compound	space group	system	theory	lowest optical phonon at the zone centre (negative if imaginary) [cm⁻¹]
C8H10Se4	P21	-	MACE-MPA-0+D3(BJ) (machine-learned potential)	19.98
Ba5Bi2OTe	P4/mmm, tetragonal	-	DFT-PBEsol	-61.88
Al3B3Sb4As2	P3m1	-	hybrid DFT (HSE06)	36.95
Pb2SnCdTe4	C2/m, monoclinic	-	SevenNet-l3i5 (machine-learned potential)	32.60
COTe	R3m, rhombohedral	-	optB88-vdW	77.99
C8H5ClN4	P-1, triclinic	at p = 4.5 GPa	r2SCAN+D3(BJ)	41.24
SrPdSn2	Cmcm, orthorhombic	-	hybrid DFT (HSE06)	44.98
PbGa2	I4/mmm	-	DFT-PBEsol	55.15
Lu2CN2O2	P-3m1	-	DFT-PBEsol	92.18
Ga2HfO5	Cmcm, orthorhombic	-	SevenNet-l3i5 (machine-learned potential)	49.26
NbW4Co5	P4/mmm, tetragonal	-	PET-OMat-S (machine-learned potential)	47.23
La2ScTe	Cmme	-	DFT-PBEsol	-89.60